DFT results

Formula & Space group & Method & Result \\
\hline
monoclinic Cs$_4$CrS$_5$ & Cc & GGA-PBE & volume 41.3 Å³/atom \\
Sc5Pd2Pt8Al5 & I4/m & GGA-PBE & volumetric mass density 10.85 g/cm3; cohesive energy 5.56 eV per atom; D(E$_F$) 0.47 per eV per atom \\